rMS-RPBEl run on BaRuSbO6 [P312, #149], neutral Cu at an interstitial site, 27-atom supercell, elemental reference states (remark: doubtful: it includes the strain energy of another functional's geometry) finished: formation energy = 0.57 eV
r²SCAN run on La3Pd [Pnma], (100) surface, 3.6 Å film finished: theoretical band gap = 0.00 eV
HSE06+D3(BJ) run on tetradymite-type Sb2SeTe2 [R-3m], Hg substituting for Sb, 1 in 14 finished: theoretical gap between filled and empty levels = 0.000 eV
rev-vdW-DF2 run on Ba2Pt5Si [I4mm], In substituting for Si, 1 in 4 finished: density of states within about 0.4 eV of the Fermi level = 0.404 states/eV per atom
PBEsol run on VIr8, (110)-oriented film, roughly 11 Å in thickness, a {100} face of the cubic parent, outermost iridium substituted with copper finished: mean distance to the nearest neighbour = 2.543 Å, height between the outermost atoms = 9.107 Å, distance from a replaced site to the nearest atom of the rest of the film = 2.540 Å
GAM run on Mn2FeSn [F-43m, #216], neutral Mn on the Fe site, 32 atoms per supercell finished: density of states within about 0.4 eV of the Fermi level = 0.932 states/eV per atom, spin polarisation near the Fermi level = -40.65 %, net spin moment of the cell = 66.71 μB, largest spin moment on one atom = 3.215 μB
SCAN+rVV10 run on V2IrCo2 [P4/mbm, #127] (remark: doubtful: it includes the strain energy of another functional's geometry) finished: formation energy = -0.27 eV/atom
r²SCAN run on Y2RuF2 [I4/mmm, #139], (101) face, film thickness 13.5 Å finished: mean distance to the nearest neighbour = 2.385 Å, distance between the film's outermost nuclei = 14.98 Å, shortest distance between two atoms = 2.223 Å